Simulation summary

Sr5In [R32]
functional: r2SCAN meta-GGA
ΔHf: 0.0 eV per atom

Ti2TaSb [P4/mmm]
functional: r2SCAN meta-GGA
ΔHf: -0.4 eV per atom

CsHSe [I4mm]
functional: RPA@r2SCAN
ΔHf: -0.8 eV per atom
expt.: CsHSe (Pm-3m): formation enthalpy = -36.7 kcal/mol (298 K)

SrPdIn [C2/m]
functional: GGA-PBEsol
ΔHf: -0.6 eV per atom

NaScSSe [P3m1]
functional: mBEEF
ΔHf: -1.8 eV per atom

HfMoInN [P-3m1]
functional: HSE06 hybrid DFT
ΔHf: -0.5 eV per atom

ScKSe2 (scandium potassium selenide) [R3m]
functional: GGA-PBEsol
ΔHf: -1.5 eV per atom

Hf3Se2S3Te [P1]
functional: rev-vdW-DF2
ΔHf: -1.5 eV per atom